HSE06 on r²SCAN geometries predicts that a Zn atom (neighbours O at 1.87, 2.01 and 2.17 Å; H at 1.63 Å; nearest metal Ga at 2.62 Å; 1.37 Å from the defect) at an O vacancy holding one H (charge 0; as H on metal; the missing O was bonded to 2 Ga and 2 Zn; nearest metals Zn at 1.4 Å, Ga at 1.9 Å, Ga at 2.3 Å, Zn at 2.6 Å and Zn at 3.0 Å) in amorphous In-Ga-Zn oxide (In:Ga:Zn = 1:1:4) (remark: a learned potential made the glass; this form is never the stable one in HSE06) has a net s spin on the atom (in its PAW sphere) of -0.003 electrons, a net p spin on the atom (in its PAW sphere) of 0.001 electrons and a net d spin on the atom (in its PAW sphere) of 0.018 electrons.
r2SCAN gives a Ga atom (neighbours O at 1.88, 1.92, 1.93, 1.96 and 2.04 Å; nearest metal Ga at 2.87 Å; 5.18 Å from the defect) at interstitial H (charge 0; as a hydroxyl; nearest metals Ga at 2.1 Å, Ga at 2.4 Å, In at 2.7 Å, Ga at 2.7 Å and Ga at 3.3 Å) in In-Ga-O in the amorphous phase (In:Ga at. ratio 1:5) (remark: a learned potential made the glass; this form is never the stable one in HSE06) a net s spin on the atom (in its PAW sphere) of 0.005 electrons, a net p spin on the atom (in its PAW sphere) of 0.004 electrons and a net d spin on the atom (in its PAW sphere) of 0.001 electrons.
r2SCAN predicts that an O atom (neighbours Ga at 1.85 Å (which has 3 O), Ga at 1.97 Å (5 O), Zn at 2.06 Å (4 O), Ga at 2.17 Å (5 O); 3.34 Å from the defect) at an O vacancy (charge +1; the missing O was bonded to 2 Ga and 2 Zn; nearest metals Ga at 1.8 Å, Zn at 2.1 Å, Ga at 2.4 Å, Zn at 2.5 Å and Ga at 3.4 Å) in amorphous Ga-Zn oxide (Ga:Zn = 2:1) (remark: a learned potential made the glass; this form is never the stable one in HSE06) has a net s spin on the atom (in its PAW sphere) of 0.006 electrons and a net p spin on the atom (in its PAW sphere) of 0.050 electrons.
HSE06 on r²SCAN geometries predicts that an O atom (neighbours Ga at 1.83 Å (which has 4 O), Ga at 1.89 Å (3 O), Ga at 1.94 Å (5 O); 2.97 Å from the defect) at an O vacancy (charge +1; the missing O was bonded to 3 Ga; nearest metals Ga at 1.8 Å, Ga at 1.9 Å, Ga at 2.5 Å, Zn at 3.1 Å and Ga at 3.4 Å) in amorphous Ga-Zn oxide (Ga:Zn = 5:1) (remark: a learned potential made the glass; this form is never the stable one in HSE06) has a net s spin on the atom (in its PAW sphere) of 0.008 electrons and a net p spin on the atom (in its PAW sphere) of 0.046 electrons.
HSE06 on r²SCAN geometries gives a Ga atom (neighbours O at 1.81, 1.85 and 1.94 Å; nearest metal Zn at 2.99 Å; 1.82 Å from the defect) with the most spin in its sphere at an O vacancy (charge +1; the missing O was bonded to 1 In, 1 Ga and 2 Zn; nearest metals Ga at 1.8 Å, Zn at 2.1 Å, Zn at 2.5 Å, In at 2.6 Å and Ga at 3.5 Å) in InGaZnO4 (amorphous, quench rate = 3 K/ps) (remark: a learned potential made the glass; it may ionize in a larger cell; this form is never the stable one in HSE06) a net s spin on the atom (in its PAW sphere) of 0.075 electrons, a net p spin on the atom (in its PAW sphere) of 0.081 electrons and a net d spin on the atom (in its PAW sphere) of 0.013 electrons.
LAK on r²SCAN geometries predicts that an In atom (neighbours O at 2.04, 2.07, 2.09, 2.13 and 2.39 Å; nearest metal Zn at 3.04 Å; 4.72 Å from the defect) at an O vacancy (charge +1; the missing O was bonded to 1 In and 2 Ga; nearest metals Ga at 1.6 Å, Ga at 2.0 Å, In at 2.5 Å, Zn at 3.4 Å and Zn at 3.5 Å) in In-Ga-Zn oxide (amorphous, 2:1:2 metal atomic ratio) (remark: a learned potential made the glass; the structure isn't a minimum in HSE06; it may ionize in a larger cell; this form is never the stable one in HSE06) has a net s spin on the atom (in its PAW sphere) of 0.001 electrons, a net p spin on the atom (in its PAW sphere) of 0.000 electrons and a net d spin on the atom (in its PAW sphere) of 0.000 electrons.
r2SCAN predicts that an O atom (neighbours In at 2.15 Å (which has 6 O), In at 2.17 Å (6 O), In at 2.18 Å (5 O); 3.96 Å from the defect) at an O vacancy holding one H (charge 0; as H on metal; the missing O was bonded to 2 In and 1 Ga; nearest metals Ga at 1.6 Å, In at 2.2 Å, In at 2.7 Å, Ga at 3.1 Å and Ga at 3.4 Å) in In-Ga-O in the amorphous phase (In:Ga at. ratio 1:2) (remark: a learned potential made the glass; this form is never the stable one in HSE06) has a net s spin on the atom (in its PAW sphere) of 0.012 electrons and a net p spin on the atom (in its PAW sphere) of 0.058 electrons.
r2SCAN gives an In atom (neighbours O at 2.07, 2.10, 2.20, 2.22 and 2.23 Å; H at 2.11 Å; nearest metal Zn at 2.96 Å; 2.07 Å from the defect) at an O vacancy holding two H (charge +1; as two H on metals; the missing O was bonded to 3 In; nearest metals In at 2.1 Å, In at 2.1 Å, In at 2.2 Å, Zn at 3.3 Å and Zn at 3.4 Å) in In-Zn-O in the amorphous phase (In:Zn at. ratio 5:1) (remark: a learned potential made the glass; the structure isn't a minimum in HSE06; this form is never the stable one in HSE06) a net s spin on the atom (in its PAW sphere) of -0.001 electrons, a net p spin on the atom (in its PAW sphere) of -0.002 electrons and a net d spin on the atom (in its PAW sphere) of 0.001 electrons.